DFT results

With r²SCAN+rVV10 on rescaled r²SCAN geometries, we obtain for the V_Si–Br complex in IrSi (iridium monosilicide) (Pnma, no. 62) (Br neighboring 6 Ir and 4 Si, vacancy creation included, reference states: Br₂(g) for added Br, elemental silicon for removed Si) (remark: not checked against measurements) a solution energy without ZPE correction of 3.92 eV and a heat of solution with the ZPE correction calculated in r2SCAN of 3.94 eV.